Computed values

* Si3GeAs4O2 (P1, #1): DFT (PBEsol) mean nearest-neighbour distance of Ge 1.842 Å
* Ge2Sb4S3Te5 (Pm, #6): rev-vdW-DF2 mean nearest-neighbour distance of Ge 2.525 Å
* SnGe2Si5C4 (Pm, #6): r2SCAN meta-GGA mean nearest-neighbour distance of Ge 2.037 Å, mean nearest-neighbour distance of Sn 2.396 Å
* SnGe2Si7C2 (Cm, #8): r2SCAN meta-GGA mean nearest-neighbour distance of Ge 2.181 Å, mean nearest-neighbour distance of Sn 2.204 Å
* Ge5Si4C3 (Cm, #8): DFT (PBE) mean nearest-neighbour distance of Ge 2.094 Å
* MgGeN2 (P3m1): DFT (PBEsol) (remark: doubtful) mean nearest-neighbour distance of Ge 1.758 Å